Simulation summary

formula & symmetry & system & method & remark & result \\
\hline
ZrHfO$_4$ & Pc, monoclinic & $\mathrm{F_{O}}$ center, O site, CN = 1 Hf + 2 Zr, ⟨d⟩ = 2.11 Å, M = 0 μB (q = +1) and 1 μB (q = 0), metastable geometry for q = +1 & HSE06 + one-dimensional multiphonon theory & from an extrapolated curve; near or past the s-wave limit, so it only shows fast capture; such values missed their lab check badly, and real capture can be far faster & electron-capture cross section of the +1 charge state at 300 K, direct multiphonon process 4.3e-14 cm²; electron-capture cross section of the +1 charge state at 150 K, direct multiphonon process 5.7e-14 cm²; electron-capture cross section of the +1 charge state at 450 K, direct multiphonon process 3.9e-14 cm²; electron capture coefficient C$_n$ at 300 K by direct multiphonon capture, initial charge state +1 3.7e-07 cm³/s; local Arrhenius activation energy of the electron-capture cross-section σ$_n$ at about 300 K, trap charge +1 before capture -0.01 eV \\
zircon-type HfSiO$_4$ & - & $\mathrm{N_{O}}$ center, net magnetization 1 μB (q = 0), 0 μB (q = -1) & HSE06 + one-dimensional multiphonon theory & from an extrapolated curve; other routes probably dominate; such values missed their lab check badly, and real capture can be far faster & direct non-radiative multiphonon capture cross-section for holes at 300 K, defect initially in charge state -1 4.3e-17 cm²; direct non-radiative multiphonon capture cross-section for holes at 150 K, defect initially in charge state -1 1.9e-17 cm²; direct non-radiative multiphonon capture cross-section for holes at 450 K, defect initially in charge state -1 1.2e-16 cm²; nonradiative hole capture coefficient at 300 K, direct multiphonon emission, for a centre initially in charge state -1 2.6e-10 cm³/s; activation energy of the hole capture cross section near 300 K for charge state -1 0.06 eV \\
CdTe & - & $\mathrm{Re_{Cd}}$ center, μ$_{tot}$(q = +1) = 4 μB, μ$_{tot}$(q = 0) = 5 μB, q = +1 in a metastable atomic configuration & DD-r2SCAN + one-dimensional multiphonon theory with HSE06 coupling & from an extrapolated curve; such values missed their lab check badly, and real capture can be far faster & direct non-radiative multiphonon capture cross-section for holes at 300 K, defect initially in charge state 0 2.1e-17 cm² \\
corundum (Al$_2$O$_3$) & - & $\mathrm{La_{Al}}$-$\mathrm{Va_{O}}$ complex, net magnetization 0 μB (q = 0), 1 μB (q = -1) & r2SCAN + one-dimensional multiphonon theory with HSE06 coupling & such values missed their lab check badly, and real capture can be far faster & electron-capture cross section of the 0 charge state at 300 K, direct multiphonon process 6.5e-17 cm² \\
GaN & - & $\mathrm{Be_{Ga}}$-$\mathrm{Va_{Ga}}$ complex, μ$_{tot}$(q = +1) = 1 μB, μ$_{tot}$(q = 0) = 0 μB, q = 0 in a metastable atomic configuration & HSE06 + one-dimensional multiphonon theory & the same atoms are lower as another defect; other routes probably dominate; such values missed their lab check badly, and real capture can be far faster & electron-capture cross section of the +1 charge state at 300 K, direct multiphonon process 1.4e-18 cm²; electron-capture cross section of the +1 charge state at 150 K, direct multiphonon process 1.1e-18 cm²; electron-capture cross section of the +1 charge state at 450 K, direct multiphonon process 2.5e-18 cm²; electron capture coefficient C$_n$ at 300 K by direct multiphonon capture, initial charge state +1 3.7e-11 cm³/s; local Arrhenius activation energy of the electron-capture cross-section σ$_n$ at about 300 K, trap charge +1 before capture 0.03 eV \\
4H-SiC & P63mc & vacancy of Si next to interstitial H, on the hexagonal site of Si, net spin 1 μB at charge 0 and 2 μB at charge -1 & r2SCAN + one-dimensional multiphonon theory with HSE06 coupling & may be a broken-symmetry spin state; the spin is unsure; other routes probably dominate; such values missed their lab check badly, and real capture can be far faster & electron-capture cross section of the 0 charge state at 300 K, direct multiphonon process 6.7e-24 cm²; direct non-radiative multiphonon capture cross-section for holes at 300 K, defect initially in charge state -1 1.6e-17 cm² \\
β-Ga$_2$O$_3$ & C2/m, monoclinic & $\mathrm{Pb_{Ga}}$ center, Ga site, CN = 6 (O), d$_{avg}$ = 2.00 Å, M = 1 μB (q = 0), 0 μB (q = -1) & r2SCAN + one-dimensional multiphonon theory with HSE06 coupling & one charge is never the lowest (negative U); such values missed their lab check badly, and real capture can be far faster & electron-capture cross section of the 0 charge state at 300 K, direct multiphonon process 4.9e-14 cm² \\
zinc-blende GaP & F-43m & vacancy of P, net spin 1 μB at charge +2 and 0 μB at charge +1 & HISS + one-dimensional multiphonon theory with HSE06 coupling & one charge is never the lowest (negative U); such values missed their lab check badly, and real capture can be far faster & direct non-radiative multiphonon capture cross-section for holes at 300 K, defect initially in charge state +1 1.4e-17 cm² \\
tetragonal SrTiO3 & I4/mcm & Co on Ti's site, net spin 3 μB at charge 0 and 4 μB at charge -1, in a metastable form at charge 0 & r2SCAN + one-dimensional multiphonon theory with HSE06 coupling & a lower electronic state was found; the spin is unsure; depends on the cell's size; may include a distortion of the host itself; other routes probably dominate; such values missed their lab check badly, and real capture can be far faster & direct non-radiative multiphonon capture cross-section for holes at 300 K, defect initially in charge state -1 5.9e-16 cm² \\
β-Si$_3$N$_4$ & P6$_3$/m, hexagonal & $\mathrm{Ge_{Si}}$-$\mathrm{Hf_{Si}}$ complex, net magnetization 0 μB (q = 0), 1 μB (q = -1) & HSE06 + one-dimensional multiphonon theory & one charge is never the lowest (negative U); the pair isn't bound at some charges; such values missed their lab check badly, and real capture can be far faster & electron-capture cross section of the 0 charge state at 300 K, direct multiphonon process 3.1e-14 cm²; electron-capture cross section of the 0 charge state at 150 K, direct multiphonon process 4.1e-14 cm²; electron-capture cross section of the 0 charge state at 450 K, direct multiphonon process 2.7e-14 cm²; electron capture coefficient C$_n$ at 300 K by direct multiphonon capture, initial charge state 0 4.3e-07 cm³/s; local Arrhenius activation energy of the electron-capture cross-section σ$_n$ at about 300 K, trap charge 0 before capture -0.01 eV \\
ZnGaInO$_4$ & P2/m, monoclinic & $\mathrm{N_{O}}$-$\mathrm{Zn_{Ga}}$ complex, ordered-cation cell, O site, neighbours 2 Ga + 2 Zn, d$_{avg}$ = 1.99 Å, M = 2 μB (q = +2), M = 1 μB (q = +1), metastable at q = +1 & r2SCAN + one-dimensional multiphonon theory with HSE06 coupling & one charge is never the lowest (negative U); from an extrapolated curve; other routes probably dominate; such values missed their lab check badly, and real capture can be far faster & electron-capture cross section of the +2 charge state at 300 K, direct multiphonon process 6e-17 cm² \\
diamond-cubic Ge & Fd-3m & In on Ge's site next to In on Ge's site, net spin 1 μB at charge -1 and 0 μB at charge -2 & DD-r2SCAN + one-dimensional multiphonon theory with HSE06 coupling & the pair isn't bound at some charges; from an extrapolated curve; other routes probably dominate; such values missed their lab check badly, and real capture can be far faster & direct non-radiative multiphonon capture cross-section for holes at 300 K, defect initially in charge state -2 4.2e-19 cm² \\
ZnO & - & $\mathrm{Te_{O}}$ center, net magnetization 0 μB (q = +2), 1 μB (q = +1) & HISS + one-dimensional multiphonon theory with HSE06 coupling & a lower electronic state was found; one vibration describes it poorly; the carrier changes its orbital on the way; such values missed their lab check badly, and real capture can be far faster & direct non-radiative multiphonon capture cross-section for holes at 300 K, defect initially in charge state +1 1e-20 cm² \\
bixbyite Y$_2$O$_3$ & - & $\mathrm{Si_{Y}}$ center, Y site, CN = 6 (O), d$_{avg}$ = 2.28 Å, M = 1 μB (q = +2), 0 μB (q = +1) & HISS + one-dimensional multiphonon theory with HSE06 coupling & the host also self-traps holes; such values missed their lab check badly, and real capture can be far faster & direct non-radiative multiphonon capture cross-section for holes at 300 K, defect initially in charge state +1 3.9e-19 cm² \\
alpha-quartz SiO$_2$ & - & $\mathrm{Ge_{Si}}$-$\mathrm{Va_{O}}$ complex, net magnetization 0 μB (q = +2), 1 μB (q = +1) & HISS + one-dimensional multiphonon theory with HSE06 coupling & one charge is never the lowest (negative U); an unsure charge correction; the carrier changes its orbital on the way; one vibration describes it poorly; from an extrapolated curve; other routes probably dominate; such values missed their lab check badly, and real capture can be far faster & electron-capture cross section of the +2 charge state at 300 K, direct multiphonon process 1.3e-17 cm² \\
monoclinic HfO2 & P21/c & W on Hf's site next to a vacancy of O, on the O site with 3 Hf neighbours at a mean 2.08 Å, net spin 2 μB at charge -2 and 1 μB at charge -3 & DD-r2SCAN + one-dimensional multiphonon theory with HSE06 coupling & the spin is unsure; other routes probably dominate; such values missed their lab check badly, and real capture can be far faster & electron-capture cross section of the -2 charge state at 300 K, direct multiphonon process 1e-20 cm² \\